DFT (PBE) run on Bi2SeTe2, two-dimensional (2D) nanosheet, uniaxially strained in-plane by -1%, normal to a shortest lattice vector finished: energy relative to the unstrained cell = 0.547 meV/atom, uniaxial stress, positive in tension = -0.513 N/m
DFT (PBE) run on Ti2Fe4SnC (P4/mmm) (remark: without LO-TO splitting) finished: top optical phonon = 346 cm⁻¹
DFT (PBE) run on WNbO4 (Cmmm), +1% biaxial strain parallel to (001) finished: lattice constant a = 7.107 Å, lattice constant b = 7.166 Å, lattice constant c = 2.774 Å, density = 8.009 g/cm³, mean distance to the nearest neighbour = 2.018 Å, shortest distance from Nb to its first shell of neighbours = 2.071 Å
GLLB-SC run on NaNbO3 (R3c), +0.75% uniaxial strain along [0001] finished: calculated band gap = 5.17 eV [measured: unstrained NaNbO3 (perovskite, Pbcm): band gap 3.3 eV]
PBE+U run on H2CdGeO4 (Pm) finished: calculated band gap = 1.47 eV
revPBE run on GaScO3 (R32) (remark: doubtful) finished: hole mass (harmonic mean over directions) = 1.467 m_e
DFT (PBE) run on GaInAsSb (P3m1), -1% biaxial strain parallel to (0001) finished: density of states within about 0.2 eV of the Fermi level = 0.124 states/eV per atom, energy relative to the unstrained cell = 1.858 meV/atom, mean in-plane stress, positive in tension = -0.952 GPa
DFT (PBE) run on MnW (Cmmm) finished: density of states at the Fermi level = 0.821 states/eV per atom, mean Fermi velocity = 4.563 10⁵ m/s, spin polarisation near the Fermi level = 38.67 %, largest spin moment on one atom = 1.571 μB
PET-MAD-S 1.6 (machine-learned potential) run on LaYAl2O6 (R32), +1% uniaxial strain along [0001] finished: volume = 10.6 Å³ per atom
DFT (PBEsol) run on KLiTe (P4/nmm), +1.5% biaxial strain in the (001) plane finished: strain normal to the (001) plane = -1.338 %
DFT (PBE) run on Hf2GeSn (R3m) finished: energy of formation = -0.20 eV per atom
HSE06 hybrid DFT run on WTeO6 (P4/mbm) finished: calculated smallest direct gap = 1.908 eV